DFT results

Task: estimate the LDA on r2SCAN+rVV10 geometries result for a slab model of the tetragonal Hf0.5Zr0.5O2 (110) surface (P42/nmc, free-standing, 6 cation layers) (indexed on a 3.6 × 3.6 × 5.2 Å cell, Hf and Zr in alternate planes, with 1 × (3 O replaced by 2 N) on each face per 26 Å² cell) (remark: not checked against measurements; the film left that phase as it relaxed, and what it became depends on the search).
Answer: area-normalized excess energy ΔE/2A (average of both faces, relative to the crystal and free NH3 and H2O at 0 K) 4.782 J/m2, energy with respect to the bulk monoclinic (P21/c) phase and isolated NH3 and H2O molecules at 0 K 1389.3 meV per cation, net energy cost per swap of 3 O in the bare film for 2 N, supplied by NH3 with loss of H2O (negative if downhill) 4.245 eV and absolute value of the vacuum-level discontinuity across the film 0.04 eV

Q: What does r2SCAN on r2SCAN+rVV10 geometries give for a free-standing HfO2 slab (parent phase: polar orthorhombic Pca21, orientation: (101), cation layers: 8) (polar axis along c, 1 O replaced by NH on each surface per 36 Å² cell) (remark: not checked against measurements; includes the effect of the field from its faces' net charge; it may have no barrier to the lower form; only metastable)?
A: The area-normalized excess energy ΔE/2A (average of both faces, relative to the crystal and free NH3 and H2O at 0 K) is 2.533 J/m2, the energy with respect to the bulk monoclinic (P21/c) phase and isolated NH3 and H2O molecules at 0 K is 781.0 meV per cation and the formation energy per NH replacing one O of the pristine slab, using NH3 and producing H2O (negative if favorable) is 0.988 eV.

Task: estimate the PBEsol on r2SCAN+rVV10 geometries result for a free-standing ZrO2 slab (parent phase: polar orthorhombic Pca21, orientation: (011), cation layers: 16) (polar c axis, bare surfaces, positive and negative faces defined by the polarization before relaxation) (remark: not checked against measurements; the film left that phase as it relaxed, and what it became depends on the search).
Answer: surface excess energy per unit area relative to the parent crystal, averaged over both sides 1.334 J/m2, relative energy with the bulk monoclinic (P21/c) phase set to zero 249.2 meV per cation and vacuum level difference between the polar faces (positive minus negative) 0.00 eV